Relaxed structures from a DFT study of these cases:
- a Ga dangling bond (backed by three N) with Mg in place of the Ga near the interface of Al2O3 on Al0.25Ga0.75N(0001)
- a Ga dangling bond (backed by three N) near the interface of Al2O3 on Al0.25Ga0.75N(0001)

They can include metastable forms and reference structures, such as a clean host or a free molecule. Learned potentials proposed many of the starting structures, and made any amorphous part.

A periodic cell (Al71Ga55H3MgN75O79), relaxed in HSE06:
284
Lattice="11.4785 0 0 -0.4415 11.47 0 -0.3357 -0.4538 23.5157" pbc="T T T"
N 3.49 0.891 0.013
N 5.576 3.184 0.046
N 2.53 4 0.115
N 10.952 4.796 0.115
N 7.845 5.499 0.076
N 0.799 10.097 0.064
N 0.355 1.686 0.208
N 8.725 2.402 0.163
N 4.709 6.296 0.208
N 6.918 8.599 0.19
N 6.534 0.169 0.324
N 1.734 7.087 0.283
N 10.04 7.848 0.328
N 3.946 9.337 0.253
N 9.111 10.926 0.329
Al 5.172 1.461 0.732
Ga 2.181 2.182 0.727
Ga 7.351 3.723 0.697
Ga 10.477 3.01 0.761
Ga 4.317 4.47 0.769
Ga 1.222 5.258 0.804
Ga 9.574 6.004 0.811
Ga 6.538 6.769 0.784
Al 3.486 7.581 0.849
Ga 2.563 10.63 0.76
Ga 10.952 11.343 0.813
Al 8.282 0.722 0.89
Ga 0.354 8.358 0.855
Ga 8.665 9.098 0.903
Al 5.663 9.842 0.866
N 5.168 1.397 2.677
N 2.15 2.173 2.702
N 10.511 2.974 2.713
N 7.395 3.729 2.695
N 4.312 4.494 2.728
N 6.52 6.804 2.739
N 3.396 7.566 2.735
N 2.547 10.674 2.722
N 8.238 0.686 2.767
N 1.237 5.306 2.757
N 9.61 6.018 2.766
N 0.39 8.313 2.796
N 8.722 9.096 2.82
N 5.657 9.897 2.753
N 10.942 11.374 2.756
Al 6.501 0.188 3.348
Al 3.439 0.935 3.339
Ga 5.635 3.197 3.324
Ga 2.546 3.98 3.345
Ga 0.362 1.701 3.359
Ga 8.731 2.477 3.365
Ga 10.947 4.751 3.383
Ga 7.829 5.507 3.36
Ga 4.75 6.288 3.353
Al 1.679 7.049 3.375
Ga 10.065 7.811 3.386
Ga 6.95 8.584 3.41
Ga 3.865 9.372 3.35
Ga 0.805 10.121 3.401
Ga 9.158 10.895 3.405
N 6.524 0.184 5.252
N 3.403 0.901 5.256
N 0.311 1.725 5.316
N 8.78 2.476 5.326
N 5.643 3.218 5.282
N 2.543 3.98 5.296
N 10.926 4.71 5.341
N 7.81 5.548 5.314
N 4.794 6.319 5.309
N 1.664 7.04 5.273
N 10.034 7.843 5.337
N 3.839 9.392 5.301
N 0.824 10.132 5.346
N 6.988 8.568 5.361
N 9.168 10.846 5.36
Ga 5.174 1.433 5.906
Ga 2.095 2.197 5.945
Ga 7.413 3.737 5.922
Ga 4.318 4.511 5.89
Ga 1.223 5.258 5.949
Ga 9.604 6.03 5.922
Al 6.53 6.81 5.911
Ga 3.429 7.586 5.914
Ga 0.347 8.331 5.938
Al 8.735 9.09 5.94
Ga 5.631 9.874 5.921
Al 2.551 10.636 5.926
Ga 11.388 -0.077 5.97
Ga 8.284 0.684 5.959
Al 10.503 2.962 5.951
N 4.27 4.502 7.829
N 6.534 6.813 7.798
N 8.757 9.102 7.837
N 2.57 10.61 7.825
N -0.052 -0.047 7.927
N 8.284 0.711 7.936
N 5.156 1.451 7.856
N 2.058 2.235 7.921
N 10.503 2.912 7.859
N 7.436 3.708 7.873
N 1.255 5.232 7.923
N 9.621 6.014 7.863
N 3.435 7.625 7.866
N 0.351 8.318 7.887
N 5.585 9.88 7.868
Ga 5.625 3.241 8.439
Ga 4.76 6.302 8.414
Ga 6.963 8.624 8.442
Ga 6.479 0.194 8.534
Ga 3.39 0.927 8.51
Al 0.331 1.696 8.545
Al 8.757 2.474 8.484
Al 2.574 3.976 8.477
Ga 10.913 4.725 8.505
Ga 7.843 5.532 8.467
Ga 1.683 7.056 8.505
Ga 10.062 7.793 8.508
Al 3.857 9.379 8.471
Ga 0.816 10.096 8.537
Ga 9.212 10.88 8.536
N 4.771 6.28 10.335
N 8.798 2.551 10.359
N 5.599 3.277 10.374
N 2.655 3.986 10.389
N 7.812 5.558 10.415
N 6.942 8.705 10.375
N 3.848 9.401 10.368
N 6.378 0.193 10.496
N 3.342 0.898 10.477
N 0.302 1.69 10.494
N 10.897 4.717 10.474
N 1.7 7.03 10.479
N 10.074 7.744 10.455
N 0.872 10.036 10.5
N 9.272 10.841 10.483
Mg 8.272 0.691 10.902
Ga 7.403 3.737 10.899
Ga 1.245 5.209 10.89
Ga 5.097 1.518 11.021
Al 10.467 2.959 11.034
Al 4.384 4.565 10.986
Ga 6.505 6.877 10.952
Ga 3.496 7.593 10.972
Ga 8.764 9.092 10.998
Al 5.579 9.902 10.983
Ga 2.077 2.239 11.059
Ga 0.347 8.254 11.14
Al 2.561 10.602 11.106
Ga -0.035 -0.194 11.173
Ga 9.545 6.004 11.17
O 7.328 3.337 12.729
O 1.164 4.996 12.723
O 6.61 7.328 12.725
O 5.351 9.88 12.73
O 4.728 2.029 12.842
O 4.734 4.755 12.758
O 3.882 7.471 12.776
O 9.076 8.941 12.825
O 10.41 2.998 12.867
O 2.603 10.787 12.909
O 1.881 2.435 12.984
O 9.009 6.088 13.016
O 0.245 7.873 13.05
O -0.229 10.716 12.986
Al 5.689 3.375 13.622
Al 8.167 7.628 13.554
Al 8.756 2.897 13.736
Al 0.523 3.562 13.658
Al 5.337 8.271 13.692
Al 3.995 6.035 13.801
Al 0.842 6.372 13.788
Al 4.174 10.699 13.817
Al 10.59 9.186 13.934
Al 3.324 2.157 13.982
Al 1.145 11.151 14.189
O 8.652 1.197 14.335
O -0.361 5.367 14.607
O 2.414 6.164 14.658
O 6.977 8.548 14.749
O 5.527 0.392 14.783
Al 9.34 5.703 14.812
O 4.174 3.504 14.861
O 5.115 6.766 14.914
O 4.255 9.286 14.865
O 3.081 0.702 15.008
O 0.423 0.803 15.019
O 9.593 7.597 14.995
Al 10.145 0.457 15.137
O 6.737 2.893 15.063
O 9.04 3.942 15.071
O 0.757 9.651 15.128
O 9.492 10.195 15.088
Al 7.045 1.061 15.364
O 0.847 3.354 15.389
O 7.527 5.84 15.543
Al 8.032 9.533 15.815
Al 6.517 7.234 16.007
Al 7.503 4.129 16.193
Al 4.502 0.751 16.342
Al -0.112 4.733 16.327
O 7.3 11.029 16.337
Al 2.357 6.341 16.428
Al 0.514 1.919 16.511
O 10.208 1.371 16.623
Al 4.349 3.847 16.6
Al 4.029 9.017 16.553
O 2.511 8.093 16.732
O 9.751 5.689 16.821
Al 0.989 9.112 16.776
O 0.749 6.121 16.892
Al 9.645 7.469 16.914
O 6.158 1.317 16.984
O 7.991 8.183 16.977
O 3.825 2.256 17.169
O 5.932 4.398 17.234
O 5.312 7.938 17.222
O 3.274 5.108 17.297
O 10.807 8.772 17.303
O 3.948 10.653 17.283
O -0.214 3.4 17.541
O 8.483 3.707 17.68
Al 7.171 0.272 17.878
O 1.435 1.282 17.934
Al 9.603 2.38 17.922
O 1.563 9.801 18.364
O 8.496 1.078 18.608
Al 9.087 5.24 18.563
Al 3.342 2.256 18.868
O 9.725 7.108 18.863
Al 5.063 7.583 18.946
Al 10.272 9.201 18.98
Al 1.504 -0.078 19.073
Al 5.902 4.552 19.056
O 5.899 10.706 19.052
O 2.119 3.571 19.216
Al 2.923 5.22 19.245
O 8.674 10.009 19.219
Al 4.073 10.569 19.195
O -0.647 10.913 19.187
Al 0.279 3.343 19.317
O 4.651 5.916 19.304
O 3.737 8.73 19.256
O 3.382 0.53 19.45
O 1.687 6.562 19.366
O 10.544 2.049 19.45
O 10.652 4.834 19.494
Al 1.938 8.368 19.529
Al 9.832 0.383 19.562
O 4.822 3.194 19.55
O 7.533 5.126 19.583
Al -0.183 6.567 19.692
Al 7.094 9.614 19.727
O 6.482 8.022 19.813
O 0.113 8.422 19.958
O 1.576 -0.34 21.01
O 6.714 1.999 21.238
O 0.542 3.511 21.209
O 3.044 5.032 21.171
O 3.975 10.534 21.174
O 9.279 0.529 21.288
O 2.042 8.596 21.345
O 3.408 2.2 21.411
O 5.792 4.685 21.436
Al 3.172 0.372 21.544
Al 5.235 2.86 21.451
O 8.931 3.766 21.48
Al 7.588 5.049 21.525
O 10.804 6.281 21.455
O 7.219 9.684 21.498
O 8.009 6.848 21.611
O 4.812 7.56 21.6
O 10.013 9.197 21.623
Al 0.468 9.526 21.626
Al 2.234 3.549 21.745
Al 10.591 4.458 21.709
Al 8.329 2.04 21.785
Al 6.615 7.997 21.759
Al 4.462 5.814 21.856
Al 3.664 8.929 21.901
Al 9.623 7.458 22.017
Al 8.736 10.395 22.025
H 0.012 1.21 22.705
H 6.231 -0.304 22.816
H 1.368 6.659 22.78
